DFT results

| crystal | symmetry | system | theory | remark | surface energy [J/m2] |
|---|---|---|---|---|---|
| ZnSc12N13 | I4/m | (100) surface | DFT-r2SCAN | - | 1.54 |
| sodium barium oxide (NaBa3O2) | Pmmn | (001) surface plane | DFT-r2SCAN | - | 0.14 |
| T1-Mo5Si3(301) surface | - | - | DFT-r2SCAN | - | 2.64 |
| barium iridium phosphide (BaIrP) | P213 | (201) surface plane | r²SCAN+rVV10 | - | 1.18 |
| Ti3SiC2 | P63/mmc | (10-13) surface | DFT-r2SCAN | - | 2.68 |
| intermetallic TiPdSn(100) surface | P-4m2 | - | DFT-PBEsol | may be polar | 1.72 |
| intermetallic Co2NiPt(021) surface | Cmcm | - | DFT-r2SCAN | - | 2.35 |
| CsF9NaO2Y3(11-20) surface | P-6m2 | - | r²SCAN+rVV10 | - | 0.78 |
| intermetallic CoZn(010) surface | C2221 | - | DFT-r2SCAN | - | 1.83 |
| Cs2GeTe3(010) surface | C2/m | - | r²SCAN+rVV10 | - | 0.19 |
| cubic SZn(110) surface | - | - | DFT-r2SCAN | - | 0.55 |
| As4PtSe8Tl2(01-1) surface | P-1 | - | r²SCAN+rVV10 | - | 0.31 |